Computed values

nickel titanium oxide NiTiO₃ [R3c]
functional: DFT (PBE)
remark: not the ground state
maximum zone-centre vibrational frequency of the computational cell: 719.9 cm⁻¹

zinc cadmium mercury sulfide ZnCdHg₂S₄ [P-42m]
functional: optB88-vdW
maximum zone-centre vibrational frequency of the computational cell: 284.1 cm⁻¹

niobium tungsten oxide Nb₃WO₈ [C222]
functional: PET-OMat-S (machine-learned potential)
maximum zone-centre vibrational frequency of the computational cell: 746.4 cm⁻¹

S3 Se1 W2 [Cm]
functional: GFN1-xTB (tight binding)
maximum zone-centre vibrational frequency of the computational cell: 432.8 cm⁻¹
ΔH_mix relative to WS₂ (R3m) and WSe₂ (R3m): -15.69 meV per atom

C5 Ge3 Si6 Sn2 [Imm2]
functional: MACE-MPA-0 (machine-learned potential)
maximum zone-centre vibrational frequency of the computational cell: 597.6 cm⁻¹
ΔH_mix relative to SnSi₃Ge₄ (Amm2) and SnSi₃C₄ (Amm2): 308.4 meV per atom

β-Ge3N4 [P63/m]
functional: PET-OMat-S+D3(BJ) (machine-learned potential)
maximum zone-centre vibrational frequency of the computational cell: 882.7 cm⁻¹

ellisite (Tl₃AsS₃)
functional: DFT (PBEsol)
maximum zone-centre vibrational frequency of the computational cell: 343.0 cm⁻¹

Al8C3Si2Ge [Cm]
functional: PET-MAD-S 1.6 (machine-learned potential)
maximum zone-centre vibrational frequency of the computational cell: 775.6 cm⁻¹

indium aluminum gallium selenide In₃AlGa₂Se₆, nanosheet
functional: DFT (PBEsol)
maximum zone-centre vibrational frequency of the computational cell: 351.6 cm⁻¹

calcium magnesium fluoride Ca₃MgF₈ [Pm-3m]
functional: DFT (PBE)
maximum zone-centre vibrational frequency of the computational cell: 402.7 cm⁻¹

As1 S12 Sb7 [Pm]
functional: PET-MAD-S 1.6+D3(BJ) (machine-learned potential)
maximum zone-centre vibrational frequency of the computational cell: 359.9 cm⁻¹
ΔH_mix relative to Sb₂S₃ (Pnma) and As₂S₃ (Pnma): 4.633 meV per atom

sodium lithium bismuth oxide NaLiBi₂O₆ [R32]
functional: AM05
maximum zone-centre vibrational frequency of the computational cell: 582.0 cm⁻¹

Cd2 Se1 Te1 [P-4m2]
functional: BLYP
maximum zone-centre vibrational frequency of the computational cell: 160.6 cm⁻¹
ΔH_mix relative to CdTe (F-43m) and CdSe (F-43m): 15.32 meV per atom

As1 In4 Sb3 [P-43m]
functional: PET-OMat-S (machine-learned potential)
maximum zone-centre vibrational frequency of the computational cell: 179.3 cm⁻¹
ΔH_mix relative to InAs (F-43m) and InSb (F-43m): 10.79 meV per atom

zinc-blende GaN
functional: PBEsol+D3(BJ)-ATM
maximum zone-centre vibrational frequency of the computational cell: 681.5 cm⁻¹

LiAlSe2 [I-42d]
functional: PET-OMAD-S (machine-learned potential)
maximum zone-centre vibrational frequency of the computational cell: 375.1 cm⁻¹